First-principles data

PBE0-D3(BJ) predicts that the gas-phase reaction Ge(NEtMe)2 → Ge(NHMe)(NEtMe) + C2H4 has a magnitude of the transition state's imaginary frequency of 802 cm-1, a C-H distance in the transition state (breaking bond) of 1.762 Å, a N-C distance in the transition state (breaking bond) of 1.543 Å and a N-H distance in the transition state (forming bond) of 1.129 Å. PBE0-D3(BJ) gives the gas-phase reaction Pd(hfac)2 + HF → PdF(hfac) + Hhfac (hfac: hexafluoroacetylacetonato) a magnitude of the transition state's imaginary frequency of 131 cm-1, a F-H distance in the transition state (breaking bond) of 0.958 Å, a Pd-O distance in the transition state (breaking bond) of 2.512 Å, a O-H distance in the transition state (forming bond) of 1.567 Å and a Pd-F distance in the transition state (forming bond) of 2.322 Å.